Simulation summary

Formula	Case	Theory	Remark	Result
InGaZnO4 (amorphous, low density, 5.53 g/cm³)	O atom (bonded to 4 In; 3.62 Å from the defect) at an O vacancy holding one H (charge +1; as H on metal; the missing O was bonded to 1 In and 2 Zn; nearest metals Zn at 1.5 Å, Zn at 1.6 Å, In at 2.5 Å, Ga at 2.9 Å and Zn at 3.4 Å)	LAK on r²SCAN geometries	such values missed their lab check; a learned potential made the glass	¹⁷O QCC (C_Q) 3.02 MHz
amorphous In2O3	O atom (neighbours In at 2.11 Å (which has 5 O), In at 2.26 Å (5 O), In at 2.26 Å (5 O), In at 2.62 Å (6 O); 2.75 Å from the defect) at an O vacancy (charge 0; the missing O was bonded to 3 In; nearest metals In at 1.5 Å, In at 2.0 Å, In at 2.3 Å, In at 3.4 Å and In at 3.6 Å)	HSE06 on r²SCAN geometries	such values missed their lab check; a learned potential made the glass; it may ionize in a larger cell	¹⁷O QCC (C_Q) -4.10 MHz; electric-field-gradient (EFG) asymmetry η 0.63
amorphous oxide with a metal composition of In:Ga:Zn = 5:1:6	O atom (bonded to 2 In and 2 Zn at 2.01 to 2.22 Å), quenched sample no. 2, free of defects	LAK on r²SCAN geometries	such values missed their lab check; a learned potential made the glass	¹⁷O QCC (C_Q) -2.21 MHz
amorphous In-Ga-Zn oxide (In:Ga:Zn = 1:1:2)	O atom (bonded to 1 Ga and 2 Zn; to 1 In, 1 Ga and 2 Zn without the defect; 2.88 Å from the defect) at an O vacancy holding one H (charge -1; as H on metal; the missing O was bonded to 2 In and 2 Zn; nearest metals In at 1.7 Å, Zn at 1.9 Å, Zn at 2.0 Å, Zn at 2.6 Å and Zn at 3.3 Å)	LAK on r²SCAN geometries	such values missed their lab check; a learned potential made the glass; it may ionize in a larger cell; metals trap two of the electrons, and in HSE06 such forms are almost never as stable as charge +1; includes a lasting rearrangement of the glass	¹⁷O QCC (C_Q) -3.67 MHz
amorphous Ga2O3 (a-Ga2O3)	O atom (bonded to 3 Ga; 3.30 Å from the defect) at an O vacancy (charge +2; the missing O was bonded to 3 Ga; nearest metals Ga at 1.9 Å, Ga at 2.0 Å, Ga at 2.1 Å, Ga at 2.7 Å and Ga at 2.9 Å)	LAK on r²SCAN geometries	such values missed their lab check; a learned potential made the glass	¹⁷O QCC (C_Q) 5.67 MHz
amorphous oxide with a metal composition of In:Ga:Zn = 2:1:1	O atom (bonded to 1 Ga and 2 Zn; 1.49 Å from the defect) at interstitial H (charge -1; as a hydroxyl; nearest metals Ga at 2.4 Å, Zn at 2.5 Å, In at 2.6 Å, Zn at 2.7 Å and Ga at 3.1 Å)	LAK on r²SCAN geometries	such values missed their lab check; a learned potential made the glass; metals trap two of the electrons, and in HSE06 such forms are almost never as stable as charge +1; includes a lasting rearrangement of the glass	¹⁷O QCC (C_Q) 3.52 MHz
amorphous In-Ga-Zn oxide (In:Ga:Zn = 1:3:6)	O atom (bonded to 1 In and 3 Zn; 3.49 Å from the defect) at an O vacancy (charge 0; the missing O was bonded to 2 Ga and 2 Zn; nearest metals Ga at 1.4 Å, Ga at 1.6 Å, Zn at 2.1 Å, Zn at 2.5 Å and Zn at 3.3 Å)	LAK on r²SCAN geometries	such values missed their lab check; a learned potential made the glass	¹⁷O QCC (C_Q) 2.19 MHz
amorphous oxide with a metal composition of In:Ga:Zn = 1:2:1	O atom (bonded to 1 In, 1 Ga and 1 Zn; 3.68 Å from the defect) at an O vacancy (charge 0; the missing O was bonded to 1 In and 2 Ga; nearest metals In at 1.6 Å, Ga at 1.7 Å, Ga at 2.1 Å, Ga at 3.5 Å and Ga at 3.7 Å)	LAK on r²SCAN geometries	such values missed their lab check; a learned potential made the glass; the sign means little, as η is near 1	¹⁷O QCC (C_Q) -3.81 MHz